First-principles data

reaction NbCl5(AsH3)(g) → NbCl4(AsH3)(g) + Cl(g) by CCSD(T)//ωB97X-D3(BJ) (remark: not checked against measurements) -> bond strength (BDE, 0 K) 2.92 eV
gas-phase dissociation V(NtBu)Cl3 → VCl3 + NtBu by PBE0-D3(BJ)//ωB97X-D3(BJ) (remark: not checked against measurements; the double hybrid and the other functionals disagree) -> bond strength (BDE, 0 K) 3.62 eV
the gas-phase dissociation Y(NEtMe)2(OH) → Y(NEtMe)(OH) + NEtMe by r2SCAN-D4//ωB97X-D3(BJ) (remark: not checked against measurements) -> bond strength (BDE, 0 K) 3.23 eV
gas-phase dissociation Te(NH2)(NEt2) → Te(NEt2) + NH2 by ωB97M-V//ωB97X-D3(BJ) (remark: not checked against measurements) -> bond strength (BDE, 0 K) 2.19 eV
gas-phase dissociation Pt(OH)(dmap) → Pt(dmap) + OH, dmap: 1-dimethylamino-2-propoxo by ωB97M-V//ωB97X-D3(BJ) (remark: not checked against measurements) -> bond strength (BDE, 0 K) 3.94 eV
the gas-phase dissociation In(NH2)(NHtBu)2 → In(NH2)(NHtBu) + NHtBu by B2GP-PLYP-D3(BJ)//ωB97X-D3(BJ) (remark: not checked against measurements) -> bond strength (BDE, 0 K) 2.83 eV
gas-phase dissociation GaBr3(NCMe) → GaBr3 + MeCN, NCMe: acetonitrile by CCSD(T)//ωB97X-D3(BJ) (remark: not checked against measurements) -> bond strength (BDE, 0 K) 0.85 eV
gas-phase dissociation Y(iPr)Cl2 → Y(iPr)Cl + Cl by CCSD(T)//ωB97X-D3(BJ) (remark: not checked against measurements) -> bond strength (BDE, 0 K) 5.39 eV